Computed values

transition-state theory on rev-vdW-DF2//r²SCAN+rVV10 run on SH/H-terminated Ge(100)-(2×1), one SH and one H per dimer, with the SH groups all on one side of the row, etch step (*Ge)2(*GeH)Ge(SH) + HCl(g) → (*Ge)2GeCl(SH) + *GeH2 (HCl breaking the Ge-Ge dimer bond), site Ge starting with bonds to S at 2.26 Å and to Ge at 2.45, 2.46, 2.50 Å, 1.28 nm² cell (remark: r2SCAN+rVV10 missed its lab check on barriers; a lower path may exist) finished: log10 of the pseudo-first-order rate constant in s⁻¹ per free site, from the gas at 1 Torr and 25 °C = -12.8, log10 of the pseudo-first-order rate constant in s⁻¹ per free site, from the gas at 1 Torr and 250 °C = -6.1, log10 of the pseudo-first-order rate constant in s⁻¹ per free site, from the gas at 1 Torr and 600 °C = -2.3, log10 of the unimolecular rate constant in s⁻¹ at 25 °C, adsorbed state to transition state = -7.7, log10 of the unimolecular rate constant in s⁻¹ at 250 °C, adsorbed state to transition state = 1.1, log10 of the unimolecular rate constant in s⁻¹ at 600 °C, adsorbed state to transition state = 5.8
GGA-PBEsol run on Ni (space group Fm-3m), Ta migration by the vacancy mechanism, path: the lowest for long-range travel, on Ni's site, paired with a vacancy of Ni (remark: the same calculation in RPBE missed its lab check) finished: migration volume (positive if pressure raises the barrier) = 1.8 Å3, dE_m/dε for in-plane biaxial strain, (111) plane (ε > 0 in tension, min. over orientations) = -50 meV/%, strain derivative of the migration barrier for biaxial strain in the (111) plane (tensile positive), maximum over orientations = -24 meV/%, lower limit over orientations of the slope of hopping barrier versus tensile strain, uniaxial loading along [100] = -95 meV/%, upper limit over orientations of the slope of hopping barrier versus tensile strain, uniaxial loading along [100] = 53 meV/%
r²SCAN+rVV10 run on amorphous Al2O3 with 7.2 OH groups/nm², C atom (bonded to 3 H and C; one of 8 alike) of intact adsorbed Ti(OiPr)4, 0.45 nm⁻² coverage (remark: one small patch, and a learned potential made the glass; the surface is metastable, as it has a lower form; a bond of the surface opens) finished: r(C-H) = 1.09 Å, bond distance R(C–C) = 1.52 Å, height above the topmost non-hydrogen atom of the adsorbate-free surface = 1.5 Å
rev-vdW-DF2//r²SCAN+rVV10 run on bare GaAs(110) with an in-plane strain of +3.0%, reaction AsH3(g) → AsH2* + H* (dissociative adsorption; AsH2 goes to the Ga atom and H to the As atom) at two bonded surface atoms (bare Ga and bare As), surface supercell of 1.44 nm² (remark: not checked against measurements) finished: ΔE_ads before reaction (negative if bound) = -0.51 eV, energy of reaction, from isolated reactants to product = -0.65 eV
HSE run on hafnon (hafnium(IV) silicate), lanthanum-on-hafnium substitution paired with a vacant oxygen site, charge state +2, total spin 1/2, approximate point group C1 (remark: the defect's images may have set the spin's place) finished: spin population summed over all Hf atoms = -0.02 electrons, spin population summed over all La atoms = 0.00 electrons, spin population summed over all O atoms = 1.03 electrons, spin population summed over all Si atoms = -0.01 electrons
r²SCAN on HSE06 geometries run on wurtzite zinc monoxide, silver-on-zinc substitution paired with a nitrogen-on-oxygen substitution, charge 0, spin 1, about C1 symmetry, nucleus: O with 3 Zn at 1.94 to 1.95 Å and 1 Ag at 2.23 Å, 3.46 Å from the atom with the most spin (remark: the ground state is unsure) finished: CQ(¹⁷O) = 0.85 MHz, local spin population from Voronoi analysis = 0.076 electrons
a mean-field microkinetic model on r²SCAN+rVV10//rev-vdW-DF2 (worse than guessing on published processes) run on thermal ALD of ScSi on Sc/Si-terminated ScSi(010) (axes c < a < b) from ScCp3, then Si2H6, doses: 10 Pa for 2 s then 100 Pa for 10 s, with 5 s purges (remark: this model missed its lab check; the model has no silicide that is richer in Si; the precursor already loosens a ligand as it lands; the model has no sink for the precursor's carbon, so any that stays limits growth; no growth of ScSi; that may be false, as this functional puts deposition too far uphill) finished: net per-cycle Sc growth at 100 °C = 0.00 atoms/nm²
binary-encounter-Bethe (BEB) theory on G0W0 levels//ωB97X-D3(BJ) run on gaseous SeMeBr, name: bromo(methyl)selenium (remark: not checked against measurements) finished: electron-impact ionization rate constant (Maxwellian EEDF, Te = 2 eV) = 5.7e-16 m³/s, electron-impact ionization rate constant (Maxwellian EEDF, Te = 3 eV) = 3.9e-15 m³/s, electron-impact ionization rate constant (Maxwellian EEDF, Te = 5 eV) = 2.2e-14 m³/s, electron-impact ionization rate constant (Maxwellian EEDF, Te = 10 eV) = 1e-13 m³/s
HSE run on hafnium dioxide (space group Pca2_1), fluorine-on-oxygen substitution paired with a strontium-on-hafnium substitution, charge 0, spin 1/2, on the O site with 3 Hf at a mean 2.10 Å, about C1 symmetry, nucleus: Hf with 7 O at 2.02 to 2.27 Å, 2.08 Å from the atom with the most spin (remark: this charge is never the stable one; the electron may be partly the host's own) finished: local spin population from Voronoi analysis = -0.014 electrons, integrated s spin density inside the atomic PAW sphere = -0.001 electrons, PAW-sphere p spin population of the atom = -0.001 electrons, d-projected spin magnetization within the atom's PAW sphere = -0.013 electrons
HSE run on DB_In (back bonds to 2 As + 1 O) near the Al2O3/InAs interface on the In-terminated (001) face of InAs, 0.5 Å into the InAs from interface 2, the lower cation-terminated (001) face of InAs against Al2O3, Fermi level at the VBM of InAs, against H2 molecules (remark: one site in one model; a nearby site is lower; a lower state of another sort isn't counted; not checked against measurements) finished: E^f (q = +1), H-passivated site as reference = -0.88 eV
r²SCAN with half a core hole run on amorphous In-Zn-O with In:Zn = 2:1, O atom (neighbours In at 2.10 Å (which has 3 O), In at 2.10 Å (5 O), In at 2.24 Å (6 O); 2.3 Å from the defect) at an O vacancy (charge 0; the missing O was bonded to 4 In; nearest metals In at 1.4 Å, In at 2.0 Å, In at 2.4 Å, In at 2.8 Å and Zn at 3.7 Å), spectrum broadened by 1 eV, photon energies calibrated using the experimental ZnO peak (remark: not checked against measurements; a learned potential made the glass) finished: oxygen K-edge photoabsorption cross section at peak 1 of 4 = 0.93 Mb, σ_peak (O K-edge, 2nd of 4 peaks) = 0.82 Mb, σ_abs at the 3rd of 4 O K-edge peaks = 0.48 Mb, absolute height of the 4th of 4 oxygen K-edge XAS peaks = 0.52 Mb
binary-encounter-Bethe (BEB) theory on G0W0 levels//ωB97X-D3(BJ) run on gaseous GaMeF2, name: difluoro(methyl)gallium (remark: not checked against measurements) finished: total electron impact ionisation cross-section at 200 eV = 7.21 Å², total electron impact ionisation cross-section at 500 eV = 4.78 Å², total electron impact ionisation cross-section at 1000 eV = 3.08 Å²
optB88-vdW//rev-vdW-DF2 run on CH3CH2OH* dissociation to CH3CHOH* + H* on O/Mo(110) with 10.7 O atoms/nm², A = 1.12 nm² (remark: the same calculation in rev-vdW-DF2 missed its lab check on clean surfaces' barriers; the layer has a lower arrangement that the search missed) finished: reaction barrier measured from the adsorbed reactant = 1.31 eV, coverage-induced shift of the transition-state energy from its clean-surface value, both relative to the gas phase = 0.29 eV
HSE run on interstitial H near the interface of SiO2 on the polar faces of 4H-SiC (model 3), 2.0 Å into the amorphous SiO2 from interface 2, the C face, (000-1), of 4H-SiC against SiO2, bonded to 1 C at charge +1, bonded to 1 C at charge -1, Fermi level at the VBM of 4H-SiC, against H2 molecules (remark: one site in one model; includes a wider rearrangement of the stack; its rebonding leaves an atom further out short of a bond; the H stays a proton, with its electrons on the stack's own atoms; not checked against measurements) finished: E_form(q = 0) = 0.96 eV
rev-vdW-DF2 run on CH3CHCHC adsorbed on the Pt (111) facet (remark: this method missed its lab check) finished: formation energy (reference species: CH4(g), H2(g)) = 3.01 eV
r²SCAN on HSE06 geometries run on wurtzite aluminium nitride (space group P6_3mc), technetium-on-aluminum substitution, charge -1, spin 5/2, about C3v symmetry, nucleus: N with 3 Al at 1.83 to 1.84 Å and 1 Tc at 2.15 Å, 2.15 Å from the atom with the most spin, mean of 3 alike (remark: in a test radical the isotropic part was over 25% off the all-electron value) finished: isotropic hyperfine parameter A_iso of ¹⁴N = 3.66 MHz, axial part b of the ¹⁴N hyperfine interaction (A∥ = a_iso + 2b) = -0.16 MHz
ωB97M-V//r²SCAN+rVV10 run on InMe3 adsorbed on α-quartz SiO2(0001) with 9.7 F per nm², adsorbed without dissociation, 0.70/nm² (remark: not checked against measurements) finished: energy of adsorption, negative when adsorption is favorable = -0.45 eV
r²SCAN+rVV10 run on amorphous InGaZnO4 with a surface OH density of 6.9 nm⁻², reaction O-H* + ZrCp(NMe2)3 → O-Zr(C5H5)(NMe2)2* + HNMe2 (first ligand exchange), simulation cell of area 1.16 nm² (remark: one patch of a glass that a learned potential made) finished: vacuum-aligned highest occupied eigenvalue of the initial slab = -5.87 eV, lowest unoccupied orbital energy of the unreacted slab on the vacuum scale = -4.00 eV, out-of-plane dipole moment change per cell from the starting surface to the transition state (outward positive) = 0.35 e Å, Hirshfeld (stockholder) charge of the reacting O atom in the transition structure = -0.37 e
PBEsol on r²SCAN+rVV10 geometries run on free-standing (101) slab of polar orthorhombic (Pca21) ZrO2 with 8 cation layers, polar axis [001], F-substituted surfaces, 3 O per 37 Å² on each face exchanged for 2 F apiece (remark: not checked against measurements; it may have no barrier to the lower form; only metastable) finished: ΔE_vac (P+ surface minus P− surface) = -1.17 eV
HSE06 on r²SCAN geometries run on amorphous Ga2O3, H atom (of a hydroxyl; nearest O at 0.976 and 1.99 Å; its O has Ga at 1.92 Å (which has 5 O), Ga at 1.96 Å (3 O)) at interstitial H (charge -1; as a hydroxyl; nearest metals Ga at 2.4 Å, Ga at 2.5 Å, Ga at 2.7 Å, Ga at 2.9 Å and Ga at 3.2 Å) (remark: such values missed their lab check, which had only other elements; a learned potential made the glass; metals trap two of the electrons; includes a lasting rearrangement of the glass) finished: ²H quadrupolar coupling constant (C_Q) = 0.265 MHz, η (EFG) = 0.05
harmonic transition-state theory on r²SCAN+rVV10//rev-vdW-DF2 run on the reaction Ni(CH2CHCH2)2* → Ni(CH2CHCH2)* + CH2CHCH2* on Si-terminated NiSi2(111) precovered with 5.2 CH2CHCH2 per nm², 1.15 nm² cell (remark: the same calculation in rev-vdW-DF2 missed its lab check on clean surfaces' barriers; the layer has a lower arrangement that the search missed; the layer rearranges into a higher form than its reference, and a lower one may exist; the search may have missed a lower arrangement of the layer; any barrier to entering the layer is left out; may be too fast, as any rise to the separated fragments isn't counted) finished: log₁₀ of the reaction probability per gas-surface collision at 300 °C, without blocking by the layer = -6.9
r²SCAN run on amorphous Ga-Zn-O with Ga:Zn = 5:1, O atom (bonded to 3 Ga; to 2 Ga without the defect; 3.01 Å from the defect) at an O vacancy (charge 0; the missing O was bonded to 3 Ga; nearest metals Ga at 1.3 Å, Ga at 1.4 Å, Ga at 3.0 Å, Ga at 3.2 Å and Ga at 3.5 Å) (remark: not checked against measurements; a learned potential made the glass; includes a lasting rearrangement of the glass; with the core hole its sign may differ) finished: initial-state O 1s binding energy relative to the average for oxygen in the defect-free film = -0.49 eV, change in the atom's initial-state O 1s binding energy on introducing the defect = -0.07 eV
ωB97M-V/C-PCM//B3LYP-D4 run on H3O⁺-mediated Si–O bond hydrolysis in Si(OH)F2–OSiH3 (SiO2 cluster model) in aqueous solution, 1 extra explicit H2O, etchant concentration 1 mol/L, stepwise via adduct (remark: this method missed its lab check; with so few waters the barrier may be far off) finished: ΔG‡ at 25 °C (maximum rise in G from the reactants or any prior minimum) = 104.3 kJ/mol, log₁₀(k_TST/s⁻¹) per bond (25 °C, [etchant] = 1 M) = -5.5
B3LYP-D4/C-PCM run on intermediate in the aqueous oxidation of the Si-Si bond of SiH(NH2)2-SiH3 (a cluster model of silicon-rich nitride) by H2O2, 3 further explicit waters, etchant at 1 mol/L, multistep oxidation; at this point: adduct finished: silicon–silicon separation along the bond to the leaving group = 2.359 Å, internuclear separation R(Si–O) of the new bond = 1.810 Å, entering group–reaction centre–leaving group bond angle = 97 degrees